Task: estimate the r2SCAN+SOC result for the (100) surface of SrRh2Ga2 in P4/nmm (8.7 Å film).
Answer: work function 3.7 eV

Task: estimate the HISS result for the rhombohedral MgHf₂C(112̄0) surface in R3m (4.9 Å thin film).
Answer: work function 3.3 eV

Task: estimate the DFT-PBEsol result for the (110) surface of NbP2 in C2/m (6.0 Å film).
Answer: work function 4.9 eV

Task: estimate the r2SCAN+SOC result for the P_S defect (next to 2 Nb and 1 W) in a sheet of NbWS₂Te₂ (substituted fraction x = 1/12) (remark: doubtful: the cells may differ in a second way, such as a distortion that only some of them made, so their differences needn't come from the stated change).
Answer: work function 5.0 eV

Task: estimate the DFT (LDA) result for a (110)-oriented film of Sr₄Mg₃ (ca. 9 Å thick).
Answer: work function 1.7 eV

Task: estimate the vdW-DF2 result for the (001) surface of Pt5PdCu6 in P2/m (6.5 Å film).
Answer: work function 5.6 eV

Q: What does DFT-HSE06 give for the (001) surface of YNi4Sn6 in I-42m (13.9 Å film)?
A: The work function is 4.6 eV.

Task: estimate the v2-sregTM result for the (110) surface of TiWN in I41md (6.0 Å film).
Answer: work function 3.7 eV